First-principles data

## PtSe4Sn, sheet
DFT (LDA) results
calculated band gap: 0.74 eV

## Y2ScAlN4 [R-3m]
DFT (LDA) results
remark: doubtful: the gap is so narrow that the bands may be crossed or inverted
calculated band gap: 0.11 eV

## hexagonal C2SiTi [P63mc, hexagonal], at a pressure of 5 GPa
HSEsol results
calculated band gap: 1.59 eV

## w-BN [P63mc]
GW (G0W0@PBE) results
calculated band gap: 6.74 eV
experiment: BN (h-BN, P63/mmc): band gap 6.1 eV

## trigonal Al2As3In [P3m1, trigonal], (0001) in-plane biaxial strain of -1%
PBEsol0 results
calculated band gap: 2.21 eV

## trigonal Al2BIn3N6 [P3m1, trigonal]
HSE06@PBE results
calculated band gap: 1.65 eV

## orthorhombic nickel digermanide [Cmce, orthorhombic], (001) in-plane biaxial strain of +1%
rVV10 results
calculated band gap: 0.00 eV

## molybdenum disulfide, sheet, +3% uniaxial strain along the shortest lattice vector, other dimensions fixed
hybrid DFT (HSE06) results
calculated band gap: 1.80 eV

## orthorhombic FeHf2KO6 [Amm2, orthorhombic]
hybrid DFT (HSE06) results
remark: not the ground state
calculated band gap: 2.77 eV

## trigonal Ga5N6Y [P-3m1, trigonal]
hybrid DFT (HSE06) results
calculated band gap: 1.71 eV

## monoclinic CNTiW [P2/m, monoclinic]
TPSS results
calculated band gap: 0.00 eV

## hexagonal FeNbS2Se2 [P-6m2, hexagonal]
rVV10 results
calculated band gap: 0.00 eV